Relaxed structures from a DFT study of one C atom on free-standing monolayer h-BN with a six-atom hole (one ring)

They can include metastable forms, forms that only their symmetry keeps from distorting, and reference structures, such as a clean host or a free molecule. Many lattices were held, and may come from another functional. Learned potentials proposed many of the starting structures, and made any amorphous part.

A sheet (33 B, 1 C and 33 N atoms), relaxed in r2SCAN+rVV10:
67
Lattice="14.9898 0 0 -7.4949 12.9816 0 0 0 14" pbc="T T F"
N 3.728 0.702 0.015
N 6.269 0.719 0.02
N 8.821 0.729 0.021
N 11.426 0.756 0.016
B 5.01 1.42 0.016
B 7.543 1.427 0.021
B 10.105 1.438 0.021
C -0.396 1.546 0.012
B 2.577 1.453 0.011
B 12.659 1.541 0.022
N 2.42 2.838 0.011
N -0.131 2.856 0.022
N 4.972 2.863 0.011
N 7.497 2.873 0.02
N 10.007 2.889 0.026
N 12.467 2.963 0.031
B 1.184 3.572 0.017
B 3.723 3.576 0.01
B 6.239 3.581 0.015
B 8.746 3.593 0.024
B 11.213 3.648 0.031
B -1.333 3.709 0.031
N 1.206 5.008 0.019
N 3.711 5.008 0.01
N 6.228 5.022 0.013
N 8.734 5.041 0.024
N -1.279 5.111 0.034
N 11.221 5.086 0.033
B 2.468 5.747 0.014
B 4.972 5.733 0.011
B 7.482 5.743 0.018
B -2.534 5.826 0.034
B -0.018 5.797 0.027
B 9.972 5.787 0.028
N -0.002 7.224 0.027
N 2.48 7.185 0.015
N 4.97 7.169 0.01
N 7.482 7.189 0.016
N 9.982 7.227 0.027
N -2.513 7.251 0.032
B 1.25 7.947 0.022
B 3.728 7.925 0.012
B 6.213 7.869 0.012
B 8.738 7.912 0.022
B -3.759 7.976 0.03
B -1.252 7.96 0.03
N 6.206 9.327 0.013
N -3.75 9.398 0.028
N -1.236 9.39 0.031
N 1.263 9.382 0.024
N 3.744 9.353 0.013
N 8.753 9.386 0.022
B 7.47 9.765 0.017
B -2.493 10.111 0.029
B 0.019 10.11 0.027
B 2.524 10.115 0.017
B -4.976 10.203 0.025
B 4.971 10.157 0.014
N -2.484 11.545 0.026
N 5.097 11.521 0.017
N -5.035 11.572 0.023
N 0.037 11.551 0.025
N 2.564 11.557 0.017
B -3.803 12.197 0.021
B -1.23 12.25 0.024
B 3.91 12.235 0.016
B 1.315 12.26 0.021

A sheet (33 B, 1 C and 33 N atoms, net moment 2 μB), relaxed in r2SCAN+rVV10:
67
Lattice="14.9898 0 0 -7.4949 12.9816 0 0 0 14" pbc="T T F"
N 3.741 0.706 7
N 6.229 0.727 6.981
N 8.7 0.728 6.967
N 11.146 0.723 6.977
B 12.481 1.278 7.002
B 5.016 1.46 6.995
B 7.473 1.455 6.977
B 9.94 1.457 6.975
B 2.783 1.641 7.012
N 12.56 2.739 7.011
N 0.083 2.817 7.019
N 5.018 2.91 7.005
N 7.503 2.9 6.989
N 10.003 2.882 6.989
N 2.536 2.955 7.021
B -1.135 3.485 7.016
B 11.317 3.516 7.003
B 1.2 3.611 7.02
B 6.272 3.631 7.003
B 8.767 3.609 6.995
B 3.801 3.677 7.016
N -1.206 4.991 7.014
N 11.298 4.979 7.011
N 1.292 5.077 7.018
N 3.791 5.105 7.021
N 6.273 5.08 7.014
N 8.773 5.051 7.01
B -2.439 5.713 7.013
B 10.059 5.717 7.014
B 0.022 5.75 7.013
B 2.519 5.811 7.019
B 5.034 5.818 7.02
B 7.531 5.777 7.017
N -2.457 7.174 7.011
N 0.03 7.206 7.007
N 7.528 7.235 7.026
N 10.051 7.169 7.022
N 2.545 7.265 7.015
N 5.036 7.276 7.022
B -3.689 7.911 7.016
B -1.219 7.915 7.004
B 1.266 7.942 7.005
B 8.821 7.875 7.028
B 3.781 8.011 7.016
B 6.279 7.96 7.026
N 8.833 9.343 7.033
N -3.705 9.351 7.014
N -1.227 9.362 6.994
N 1.264 9.384 6.992
N 3.8 9.473 7.009
N 6.275 9.485 7.027
B 7.584 9.793 7.03
B -2.475 10.086 6.999
B 0.003 10.094 6.985
B 2.495 10.119 6.992
B -4.915 10.161 7.022
B 5.025 10.272 7.016
N -5.039 11.536 7.018
N -2.509 11.531 6.993
N -0.027 11.539 6.974
N 2.446 11.545 6.975
N 4.987 11.724 7.009
B -3.822 12.187 7.004
B -1.279 12.252 6.981
B 1.201 12.27 6.969
B 3.644 12.294 6.984
C 5.824 12.876 7.018
